[r2SCAN+rVV10] C3H4N4 (P-1): formation energy = 0.04 eV per atom
[r2SCAN+rVV10] SrLa2Se4 (Fd-3m): formation energy = -2.23 eV per atom
[r²SCAN] La₈Ru₂C (No. 12): formation energy = -0.18 eV per atom
[r²SCAN] Ba₃InTi₂O₉ (No. 164): formation energy = -2.96 eV per atom
[r²SCAN] BaCa₂LaCo (No. 123): formation energy = 0.09 eV per atom
[r2SCAN+rVV10] C₇H₇NO₆Sr (No. 2): formation energy = -0.90 eV per atom
[r²SCAN] Au2Zn8In (C2/m): formation energy = -0.03 eV per atom
[r2SCAN+rVV10] Th₂PaPuSe₄ (No. 10): formation energy = -1.68 eV per atom